HSE06 run on tetragonal As5Ca8Se (I-4, #82) finished: density of states within about 0.4 eV of the Fermi energy = 0.423 states/eV per atom